At the r2SCAN+rVV10 level, the etch step SOCl2(g) → Cl (on 1 Mg) + SOCl (on 2 Mg and 1 O) (SOCl2 breaking its S-Cl bond) on bare MgO(100) (1.41 nm² cell) (remark: charges from the smooth valence density) shows an atoms-in-molecules charge on the reacting magnesium atom in the transition structure of 1.68 e, an atoms-in-molecules charge on the reacting oxygen atom in the transition structure of -1.33 e, an atoms-in-molecules charge on the reacting sulfur atom in the transition structure of 1.68 e and an atoms-in-molecules charge on the reacting chlorine atom in the transition structure of -0.60 e.
According to rev-vdW-DF2, Pd adatom on a free-standing 1H-TaS2 monolayer containing a single top-layer S vacancy (where the adatom comes to rest after approaching the upper face) has a net Bader charge of Pd of -0.45 e, a Hirshfeld spin moment of Pd of 0.00 μ_B, a spin moment of the whole cell (N↑ − N↓) of 0 μ_B and a minimum Pd–Ta distance of 2.63 Å.